At the ωB97M-V//r²SCAN+rVV10 level, the etch reaction AlF3(s) + 2 HBr(g) → AlFBr2(g) + 2 HF(g) of crystalline AlF3 (R-3c) (remark: only r2SCAN+rVV10 has a lab check's verdict) shows an overall reaction energy per atom removed of 3.69 eV. According to HSE06-D3(BJ)//r²SCAN+rVV10, the reaction La* + 3 F* + 2 CH3COOH(g) → La vacancy + LaF(CH3COO)2(g) + 2 HF(g) at a top La atom (originally bonded to 9 F) on LaF3 surface with (0001) orientation (in-plane supercell area: 1.33 nm2) (remark: r2SCAN+rVV10 missed its lab check on which materials etch) has an overall reaction energy per atom removed of 5.50 eV. At the rev-vdW-DF2//r²SCAN+rVV10 level, the reaction Rh* + HCOOH(g) → Rh(HCOO)(g) + 0.5 H2(g) at the added Rh atom (originally bonded to 3 Rh) on Rh(111) with one atom added on the surface (in-plane supercell area: 1.55 nm2) (remark: not checked against measurements; its electronic state is in doubt; r2SCAN+rVV10's magnetism here may be an artefact) shows an overall reaction energy per atom removed of 3.31 eV. According to ωB97M-V//r²SCAN+rVV10, the reaction Sn* + 4 F* + 4 HCl(g) → Sn vacancy + SnCl4(g) + 4 HF(g) at a top Sn atom (originally bonded to 5 O and 1 F) on fluorinated (110) face of rutile-phase SnO2 carrying 9.3 fluorine atoms per square nanometer (in-plane supercell area: 1.29 nm2) (remark: r2SCAN+rVV10 missed its lab check on which materials etch; sensitive to the slab's thickness; the last uptake includes an O atom's return to its site) has an overall reaction energy per atom removed of 4.41 eV. According to RPBE//r²SCAN+rVV10, the reaction Zn* + 2 F* + H(Me2amd)(g) → Zn vacancy + ZnF(Me2amd)(g) + HF(g) (Me2amd = N,N'-dimethylacetamidinate) at a top Zn atom (originally bonded to 4 F and 1 O) on fluorinated wz-ZnO(10-10), 11.9 F nm⁻² (in-plane supercell area: 1.34 nm2) (remark: r2SCAN+rVV10 missed its lab check on which materials etch; the surface is metastable, as it has a lower form) has an overall reaction energy per atom removed of 1.44 eV. According to rev-vdW-DF2//r²SCAN+rVV10, the etch reaction NiF2(s) + CH4(g) → NiF(CH3)(g) + HF(g) of crystalline NiF2 (P42/mnm) (remark: only r2SCAN+rVV10 has a lab check's verdict) has an overall reaction energy per atom removed of 3.75 eV. At the ωB97M-V//r²SCAN+rVV10 level, the reaction Ni* + 2 Cl* + 2 CNCH3(g) → Ni vacancy + NiCl2(CNCH3)2(g) at a top Ni atom (originally bonded to 5 Cl) on NiCl2(10-14) (1.44 nm² cell) (remark: not checked against measurements; another spin state is close in energy) shows an overall reaction energy per atom removed of 1.33 eV. At the HSE06-D3(BJ)//r²SCAN+rVV10 level, the reaction Zr* + 4 F* + 3 Hacac(g) → Zr vacancy + ZrF(acac)3(g) + 3 HF(g) at a top Zr atom (originally bonded to already come out onto the surface, 6.4 Å from its site, and has 6 F) on fluorinated (-111)-oriented slab of monoclinic ZrO2 with 18.0 × 10¹⁴ fluorine atoms per cm² (reconstructed surface, 1.33 nm² cell) (remark: r2SCAN+rVV10 missed its lab check on which materials etch; the surface has many rebuilt forms, and lower ones may exist; the surface is metastable, as it has a lower form) shows an overall reaction energy per atom removed of 2.32 eV. According to RPBE//r²SCAN+rVV10, the reaction Zr* + 4 F* + 4 Hhfac(g) → Zr(hfac)4(g) + 4 HF(g) at the added Zr atom (originally bonded to 6 F) on β-ZrF4(100) + 1 ZrF4 unit (in-plane supercell area: 1.54 nm2) (remark: r2SCAN+rVV10 missed its lab check on which materials etch) has an overall reaction energy per atom removed of 1.20 eV. According to RPBE//r²SCAN+rVV10, the reaction Hf* + 4 F* + CH4(g) → Hf vacancy + HfF3(CH3)(g) + HF(g) at a top Hf atom (originally bonded to 5 F and 1 O) on amorphous HfO2 with 6.7×10¹⁴ F atoms/cm² (in-plane supercell area: 1.19 nm2) (remark: r2SCAN+rVV10 missed its lab check on which materials etch; one patch of a glass that a learned potential made; the surface is metastable, as it has a lower form) has an overall reaction energy per atom removed of 3.72 eV. According to r²SCAN+rVV10, the reaction Sc* + 3 F* + 2 HI(g) → Sc vacancy + ScFI2(g) + 2 HF(g) at a top Sc atom (originally bonded to 6 F) on sixfold-coordinated site on ScF3(100) (in-plane supercell area: 1.62 nm2) (remark: this method missed its lab check on which materials etch; includes a rearrangement of the surface; the vacancy's form may be peculiar to r2SCAN+rVV10) has an overall reaction energy per atom removed of 4.94 eV. At the r²SCAN+rVV10 level, the reaction Y* + 3 F* + HI(g) → Y vacancy + YF2I(g) + HF(g) at a top Y atom (originally bonded to 8 F) on YF3 surface with (010) orientation (in-plane supercell area: 1.66 nm2) (remark: this method missed its lab check on which materials etch) shows an overall reaction energy per atom removed of 6.57 eV.